An In atom (bonded to 6 O; 3.21 Å from the defect) at interstitial H (charge -1; as H on metal; nearest metals Zn at 1.6 Å, Zn at 1.7 Å, Zn at 2.8 Å, Zn at 2.8 Å and Ga at 3.0 Å) in amorphous oxide with a metal composition of In:Ga:Zn = 2:1:3 was studied in DFT (r2SCAN) (remark: not checked against measurements; a learned potential made the glass; usually not the lowest form at this charge; without the cell's charged background, about 0.2 eV higher per unit of positive charge; with the core hole its sign may differ), where its In 1s XPS binding energy shift (initial-state approximation) referenced to the mean of all In sites in the defect-free film equals -0.28 eV and its In 1s binding energy shift in the initial-state approximation, relative to the same atom without the defect equals 0.02 eV.
An In atom (bonded to 5 O; 2.66 Å from the defect) at interstitial H (charge +1; as a hydroxyl; nearest metals Zn at 2.5 Å, In at 2.6 Å, In at 2.7 Å, In at 3.1 Å and Zn at 3.1 Å) in amorphous oxide of In and Zn in the atomic ratio 2:1 was studied in DFT (r2SCAN) (remark: not checked against measurements; a learned potential made the glass; includes a lasting rearrangement of the glass; without the cell's charged background, about 0.2 eV higher per unit of positive charge; with the core hole its sign may differ), where its In 1s XPS binding energy shift (initial-state approximation) referenced to the mean of all In sites in the defect-free film equals -0.09 eV and its In 1s binding energy shift in the initial-state approximation, relative to the same atom without the defect equals 0.03 eV.
An In atom (neighbours O at 2.05, 2.06, 2.19 and 2.45 Å; H at 1.83 Å; nearest metal In at 3.12 Å; 1.83 Å from the defect) at an O vacancy holding one H (charge +1; as H on metal; the missing O was bonded to 4 In; nearest metals In at 2.0 Å, In at 2.3 Å, In at 2.4 Å, In at 2.8 Å and In at 4.0 Å) in In2O3 with an amorphous structure was studied in DFT (r2SCAN) (remark: not checked against measurements; a learned potential made the glass; without the cell's charged background, about 0.2 eV higher per unit of positive charge; with the core hole its sign may differ), where its In 1s XPS binding energy shift (initial-state approximation) referenced to the mean of all In sites in the defect-free film equals 0.85 eV and its In 1s binding energy shift in the initial-state approximation, relative to the same atom without the defect equals 0.50 eV.
An In atom (bonded to 7 O; 3.53 Å from the defect) at an O vacancy (charge 0; the missing O was bonded to 2 Ga; nearest metals Ga at 1.6 Å, Ga at 1.7 Å, Ga at 2.6 Å, In at 3.3 Å and In at 3.5 Å) in amorphous oxide of In and Ga in the atomic ratio 1:2 was studied in DFT (r2SCAN) (remark: not checked against measurements; a learned potential made the glass; with the core hole its sign may differ), where its In 1s XPS binding energy shift (initial-state approximation) referenced to the mean of all In sites in the defect-free film equals -0.17 eV and its In 1s binding energy shift in the initial-state approximation, relative to the same atom without the defect equals -0.06 eV.